DFT results

- Mg2Zn3Ga4 (space group Fmmm), (110) surface, 8.8 Å film: r²SCAN (remark: doubtful: the cells may differ in a second way, such as a distortion that only some of them made, so their differences needn't come from the stated change) work function 4.00 eV
- TaTi(100) surface (space group P4/nmm), 4.9 Å thick film: HSE work function 3.51 eV
- Mo2CoNi2Si4 (space group P-3m1), (11-20) surface, 5.6 Å film: HSE work function 4.25 eV
- Ni$_4$LaSi$_2$(101) surface (space group I4/mcm), 7.7 Å thick film: OFR2 work function 3.53 eV
- Zn$_4$ScLa$_3$(110) surface (space group P4/mmm), 12.3 Å thick film: GGA-PBEsol work function 3.21 eV
- ZrNiGe (space group Pnma), (001) surface, 10.9 Å film: r²SCAN work function 3.43 eV
- Mo$_2$Se$_3$Te (space group Pm), 2D slab, 3 layers thick: rMS-RPBEl (remark: doubtful) work function 5.06 eV
- CoLaAs$_2$(101) surface (space group P4/nmm), 10.9 Å thick film: GGA-PBEsol work function 4.04 eV